DFT results

In experiments on Pb (Fm-3m), the superconducting temperature is 7.193 K (fcc). With isotropic Eliashberg theory in PBEsol, we obtain for Pb in Fm-3m (mu star: 0.09) a superconducting Tc within the isotropic approximation to Eliashberg theory of 5.5 K and a ΔSC of 0.970 meV.